crystal & symmetry & case & method & remark & κ$_{lat}$ perpendicular to c at 300 K [W m-1 K-1] & lattice contribution to the thermal conductivity in the c direction at 300 K [W m-1 K-1] \\
\hline
4H-SiC & P63mc & Bi on C's site, 4H polytype, hexagonal (h) C site, charge +1, no free-carrier scattering, 1e20 defects/cm³ & PBEsol (partly with r²SCAN force constants) + T-matrix and Boltzmann transport & the same calculation in r2SCAN missed its lab check on dopants that give free carriers; the defect's scattering is probably a little low; from a small supercell, whose images affect the defect strongly & 120 & 109 \\